First-principles data

Q: What does PET-MAD-S 1.6+D3(BJ) (machine-learned potential) give for a 2D sheet of SnSSe [C2/m] (N = 2 layers)?
A: The cleavage energy is 0.31 J/m².

Q: What does PET-OMat-S (machine-learned potential) give for the (110) surface of zinc-blende ZnS [F-43m] (9.5 Å film)?
A: The E_surf is 0.42 J/m².

Task: estimate the PBEsol result for the (100) surface of Pd2GaSb [Pmn21] (3.7 Å film).
Answer: E_surf 1.06 J/m²

Task: estimate the EAM (force field) result for Ag₂CuAl [I4̄m2].
Answer: V/N 15.8 Å3/atom

Task: estimate the PBEsol result for a (001)-oriented surface of FeSi-type osmium monosilicide (7.1 Å slab).
Answer: work function 4.93 eV

Q: What does LDA give for a (010)-oriented surface of TaNbAsP [Imm2] (3.4 Å slab) (remark: doubtful)?
A: The DOS within ~0.2 eV of E_F is 0.664 states/eV per atom.

Q: What does PBE give for a neutral Cu interstitial in ScHF2 [P4/mmm] (32-atom cell, from the pure elements)?
A: The E_form is 2.11 eV.

Task: estimate the PBEsol result for a (101̄0)-oriented surface of TaMoN₂ [P3̄m1] (7.4 Å slab).
Answer: ⟨d_NN⟩ 2.121 Å, extent of the slab's atomic coordinates along the surface normal 6.217 Å and minimum interatomic distance 2.089 Å

Measurements on SnSe2 (P-3m1) find an electron affinity of 5.18 eV (n-type).
Task: estimate the PBEsol+D3(BJ) result for a sheet of 1T-SnSe2 [P-3m1] (2 layers).
Answer: E_vac − E_CBM 5.30 eV

Q: What does PBEsol give for the neutral point defect Vac_{S} (next to 1 Cd and 3 Mg) in Cd₂MgS₃ [P3m1] (24-site supercell)?
A: The mean outward NN displacement Δr around the defect is -0.206 Å and the largest host-atom relaxation distance is 0.781 Å.

Task: estimate the PBEsol result for Al₃As₂Sb [I4̄m2].
Answer: cell parameter a 4.133 Å and lattice parameter c 17.52 Å

Q: What does PBE+D3(BJ) give for a 2D sheet of arsenic tritelluride (As₂Te₃) [C2/m] (N = 3 layers)?
A: The cleavage energy is 0.63 J/m².